Calculations on hcp Ru asymmetric 70° GB (10 -6 -4 1)/(8 -6 -2 -9) with interstitial O (site 130 of 137, sorted from most to least stable with an ML potential, 0.99 solute atoms nm⁻²) with RPBE (remark: not checked against measurements) yield an E_seg relative to the most stable site in bulk Ru (negative if bound) of -0.12 eV.